DFT-PBEsol gives the orthorhombic HgLiTe (100) surface in Pnma, #62 (7.8 Å film) an electron affinity (EA) of 3.96 eV.
DFT-HSE06 gives the (100) surface of Ca4P2O in I4/mmm (6.7 Å film) (remark: doubtful: the step to a band edge, which was taken from another method's bands, may not hold here) an electron affinity (EA) of 3.15 eV.
DFT-PBE gives the orthorhombic HfZrO4 (010) surface in Cmmm, #65 (10.4 Å film) an electron affinity (EA) of 4.06 eV.
In the lab, HfO2 (phase not stated) shows an electron affinity of 2.7 eV. HSE06@PBE gives the orthorhombic HfO2 (010) surface in Pca21, #29 (5.0 Å film) an electron affinity (EA) of 3.19 eV.
HSE06@PBE predicts that the orthorhombic In2AlAs3 (010) surface in Imm2, #44 (6.3 Å film) has an electron affinity (EA) of 4.34 eV.
revPBE predicts that the Cs2SnI6 double perovskite (111) surface (20.0 Å film) has an electron affinity (EA) of 5.12 eV.
rSCAN gives the orthorhombic In2Ga3As5 (100) surface in Imm2, #44 (8.4 Å film) an electron affinity (EA) of 4.00 eV.
DFT-PBEsol gives an atomically thin sheet of Mo3SeS5 (remark: doubtful) an electron affinity (EA) of 3.95 eV.
HSE06@PBE gives an atomically thin sheet of MgSn3O4 (remark: doubtful) an electron affinity (EA) of 2.50 eV.
DFT (LDA) gives the rhombohedral InCu3O2 (0001) surface in R-3m, #166 (13.0 Å film) an electron affinity (EA) of 4.35 eV.
PBE+D4 gives the trigonal Ga2AlAs3 (11-20) surface in P3m1, #156 (10.2 Å film) an electron affinity (EA) of 4.06 eV.
When MgO (Fm-3m) is measured, the electron affinity is 0.85 eV. r²SCAN+rVV10 predicts that the (001) surface of MgO in Fm-3m (12.6 Å film) has an electron affinity (EA) of 1.23 eV.
r²SCAN+D3(BJ) gives an atomically thin sheet of alpha-TiCl3 (2 layers) an electron affinity (EA) of 5.06 eV.
r²SCAN+D4 gives an atomically thin sheet of Bi5SbTe3Se6 (remark: doubtful) an electron affinity (EA) of 4.63 eV.
In the lab, Cu2O (cuprite, Pn-3m) shows an electron affinity of 3.3 eV (approximate). DFT-PBEsol predicts that the cubic Cu2O (111) surface in Pn-3m, #224 (12.4 Å film) has an electron affinity (EA) of 4.42 eV.
Experiment gives CdSe (hexagonal, P63mc) an electron affinity of 4.95 eV. DFT-HSE06 gives the wurtzite CdSe (10-10) surface (11.4 Å film) an electron affinity (EA) of 4.22 eV.
PBE+D3 predicts that the tetragonal LaBiOSe2 (100) surface in P4/nmm, #129 (4.1 Å film) has an electron affinity (EA) of 4.27 eV.
In experiments on TiO2 (rutile, P42/mnm), the electron affinity is 3.9 eV (approximate). PW91 predicts that a (001)-oriented surface of rutile (TiO2) (5.9 Å film) has an electron affinity (EA) of 4.27 eV.
DFT-PBE gives a thin film exposing the (0001) face of SiO2 (about 9 Å thick, with Se for the outermost O) an electron affinity (EA) of 4.03 eV.
DFT-r2SCAN gives the orthorhombic SnSiO4 (100) surface in Pmn21, #31 (4.4 Å film) an electron affinity (EA) of 6.74 eV.
Experimentally, SnTe (cubic, Fm-3m) has an electron affinity of 4.5 eV (298 K). rev-vdW-DF2 gives an atomically thin sheet of rhombohedral SnTe in R-3m, #166 (2 layers) an electron affinity (EA) of 4.25 eV.
As measured, InN (P63mc) has an electron affinity of 5.8 eV. revTPSS predicts that the (110) surface of InN in F-43m (10.6 Å film) has an electron affinity (EA) of 4.74 eV.
DFT-PBEsol gives the monoclinic HfTiO4 (100) surface in P21, #4 (4.9 Å film) an electron affinity (EA) of 4.65 eV.
rev-vdW-DF2 gives an atomically thin sheet of monoclinic WMoTe4 in C2/m, #12 (2 layers) an electron affinity (EA) of 3.97 eV.